| Formula | Symmetry | Case | Functional | Remark | Result |
|---|---|---|---|---|---|
| bixbyite indium(III) oxide | - | In-site Sc, on the 24d site with 6 O neighbours at a mean 2.19 Å | r²SCAN | - | shortest Sc–O bond length, q = 0 2.09 Å; Δr(Sc) from the lattice site, q = 0 0.00 Å |
| alpha-quartz SiO2 | P3221 | Sc on Si's site | DD-RSH-CAM | this charge state isn't settled | shortest Sc–O bond length, q = 0 1.87 Å; Δr(Sc) from the lattice site, q = 0 0.40 Å; shortest Sc–O bond length, q = -1 1.91 Å; Δr(Sc) from the lattice site, q = -1 0.20 Å |
| alpha-stannous oxide | - | Sn-site Sc | DD-RSH-CAM | - | shortest Sc–O bond length, q = +1 2.03 Å; Δr(Sc) from the lattice site, q = +1 0.30 Å |
| B-tantala | C2/c | Ta-site Sc | DD-RSH-CAM | - | shortest Sc–O bond length, q = 0 1.95 Å; Δr(Sc) from the lattice site, q = 0 0.23 Å; shortest Sc–O bond length, q = -1 1.99 Å; Δr(Sc) from the lattice site, q = -1 0.17 Å; shortest Sc–O bond length, q = -2 1.96 Å; Δr(Sc) from the lattice site, q = -2 0.04 Å |
| ZrSiO4 | I41/amd | Sc on Zr's site | r²SCAN | - | shortest Sc–O bond length, q = 0 2.05 Å; Δr(Sc) from the lattice site, q = 0 0.13 Å |
| ZnInGaO4 | R3m | Sc on Zn's site | HSE06 | - | shortest Sc–O bond length, q = +1 2.00 Å; Δr(Sc) from the lattice site, q = +1 0.07 Å |
| hexagonal lanthana | P3̄m1 | La-site Sc | DD-RSH-CAM | - | shortest Sc–O bond length, q = +2 1.99 Å; Δr(Sc) from the lattice site, q = +2 0.44 Å; shortest Sc–O bond length, q = 0 2.00 Å; Δr(Sc) from the lattice site, q = 0 0.50 Å; shortest Sc–O bond length, q = -1 1.99 Å; Δr(Sc) from the lattice site, q = -1 0.49 Å |